Calculated properties

Within r²SCAN+SOC, the (112̄0) facet of RhZn₂Ga (P6₃/mmc) (film 10.4 angstroms in thickness) (remark: doubtful: it includes the strain energy of another functional's geometry) is found to have a surface energy of 1.3 J/m^2.

The (100) facet of HfAuAg (P4/nmm) (film 6.9 angstroms in thickness) was studied in HISS+SOC (remark: doubtful: it includes the strain energy of another functional's geometry), where its surface energy equals 1.7 J/m^2.

The (112̄0) facet of ordered Sc₀.₂In₀.₆Ga₀.₂N (R3m) (film 5.2 angstroms in thickness) was studied in DFT-HSE06, where its surface energy equals 1.5 J/m^2.

The (100) facet of ordered Mg₀.₅Hg₀.₅S (Pna2₁) (film 7.1 angstroms in thickness) was studied in vdW-DF2 (remark: doubtful: it includes the strain energy of another functional's geometry), where its surface energy equals 0.5 J/m^2.

Within DFT-r2SCAN, the (112̄0) facet of InBP₂ (P3m1) (film 7.2 angstroms in thickness) is found to have a surface energy of 0.0 J/m^2.

The (110) facet of VPt₄ (I4/m) (film 13.0 angstroms in thickness) was studied in WC (remark: doubtful: it includes the strain energy of another functional's geometry), where its surface energy equals 2.7 J/m^2.

Within DFT-r2SCAN, the (110) surface of Ti5Co4Cu (P4/mmm) (8.3 Å film) (remark: doubtful) is found to have a surface energy of 2.2 J/m^2.

The (100) facet of Mg₂IrSi₂ (P4/mbm) (film 6.2 angstroms in thickness) was studied in MACE-MPA-0 (machine-learned potential), where its surface energy equals 1.1 J/m^2.

Within PET-OMat-S (machine-learned potential), the (010) facet of Sr₂Cu₂HfSe₅ (C2/m) (film 6.0 angstroms in thickness) is found to have a surface energy of 0.6 J/m^2.

The (100) facet of BaCaCdPAs (Cmc2₁) (film 8.7 angstroms in thickness) was studied in DFT-r2SCAN, where its surface energy equals 0.9 J/m^2.

The (001) surface of GdS2 (P21/c) (11.6 Å film) was studied in DFT-PBEsol, where its surface energy equals 0.9 J/m^2.

The (010) facet of La₂CoAg (P2₁/m) (film 11.1 angstroms in thickness) was studied in r²SCAN+rVV10, where its surface energy equals 1.0 J/m^2.

The (101) facet of Ta₃WMn₂ (P4/mmm) (film 11.7 angstroms in thickness) was studied in DFT-r2SCAN, where its surface energy equals 2.9 J/m^2.

The (101) facet of CrNi₅ (P4/mmm) (film 9.5 angstroms in thickness) was studied in r²SCAN+rVV10 (remark: doubtful: the cells may be in different spin or electronic states, so their differences needn't come from the stated change), where its surface energy equals 2.8 J/m^2.

Within r²SCAN+D4, the (100) facet of CaLa₂ThN₄ (I4/mmm) (film 10.2 angstroms in thickness) is found to have a surface energy of 0.8 J/m^2.

The (010) surface of V2TiMoO8 (Cmm2) (9.9 Å film) was studied in DFT-PBEsol, where its surface energy equals 0.6 J/m^2.

Within HISS, the (100) surface of In2TeMoO8 (Cmmm) (10.1 Å film) (remark: doubtful: it includes the strain energy of another functional's geometry) is found to have a surface energy of 1.8 J/m^2.

The (010) surface of Ba4SbI5 (C2/m) (10.1 Å film) was studied in DFT-r2SCAN, where its surface energy equals 0.3 J/m^2.

The (10-11) surface of MgPd6Ga8 (R-3) (11.8 Å film) was studied in DFT-HSE06 (remark: doubtful: it includes the strain energy of another functional's geometry), where its surface energy equals 1.3 J/m^2.

Within BEEF-vdW, the (001) facet of Pb₂PdCl₆ (P2₁/c) (film 16.1 angstroms in thickness) (remark: doubtful: it includes the strain energy of another functional's geometry) is found to have a surface energy of 0.2 J/m^2.

The (110) facet of TiIr₄Al₅ (P4/mmm) (film 6.2 angstroms in thickness) was studied in DFT-PBEsol, where its surface energy equals 2.2 J/m^2.

Within DFT-HSE06, the (010) facet of La₃Pd₃Ge (Imm2) (film 4.3 angstroms in thickness) (remark: doubtful: it includes the strain energy of another functional's geometry) is found to have a surface energy of 1.0 J/m^2.

Within DFT-r2SCAN, the (100) facet of CeCoGe₃ (I4mm) (film 6.4 angstroms in thickness) (remark: doubtful: the cell isn't fully relaxed) is found to have a surface energy of 1.0 J/m^2.

The (100) surface of Cu2ZnAl2 (Pmmn) (8.1 Å film) was studied in optB86b-vdW (remark: doubtful: it includes the strain energy of another functional's geometry), where its surface energy equals 1.4 J/m^2.

The (100) facet of LaIr₂In₂ (I4/mmm) (film 6.4 angstroms in thickness) was studied in PET-MAD-S 1.6 (machine-learned potential), where its surface energy equals 1.3 J/m^2.

The (100) surface of FeCoGa (I4mm) (4.3 Å film) was studied in HSE12s (remark: doubtful: it includes the strain energy of another functional's geometry), where its surface energy equals 1.5 J/m^2.

Within r²SCAN+SOC, the (100) facet of Nb₈Mo (I4/mmm) (film 9.8 angstroms in thickness) (remark: doubtful: it includes the strain energy of another functional's geometry) is found to have a surface energy of 2.5 J/m^2.

Within DFT-r2SCAN, the (100) facet of Nb₃N (Pnma) (film 11.0 angstroms in thickness) is found to have a surface energy of 2.4 J/m^2.

The (11-20) surface of Mg4SeTe3 (R3m) (4.5 Å film) was studied in DFT-PBEsol, where its surface energy equals 0.3 J/m^2.

The (112̄0) facet of ordered CaCuP₀.₅As₀.₅ (P6̄m2) (film 4.1 angstroms in thickness) was studied in DFT-HSE06 (remark: doubtful: it includes the strain energy of another functional's geometry), where its surface energy equals 1.0 J/m^2.

The (110) facet of MgNbRuAl (F4̄3m) (film 17.7 angstroms in thickness) was studied in PET-MAD-S 1.6 (machine-learned potential), where its surface energy equals 1.6 J/m^2.

Within DFT-r2SCAN, the (10-10) surface of YbCd2 (P63/mmc) (5.1 Å film) is found to have a surface energy of 0.8 J/m^2.